First-principles data

Compound; Symmetry; Case; Theory; Remark; Result
Rb6Tl3AsP2; C2; -; GGA-PBEsol; doubtful; electron band mass 0.39 m_0
Ag3In4Sn; P3m1; -; r2SCAN meta-GGA; -; "cell parameter a 3.221 Å; lattice parameter c 20.30 Å"
chalcopyrite AgAlSe2; -; oxygen atom occupying a selenium lattice site, 1 in 16; BEEF-vdW; doubtful: it includes the strain energy of another functional's geometry; substitution energy -2.4 eV
(11-20)-oriented CoS6Ti3 surface; R-3; 11.5 Å film; rev-vdW-DF2; doubtful: it includes the strain energy of another functional's geometry; surface energy per unit area 0.9 J/m2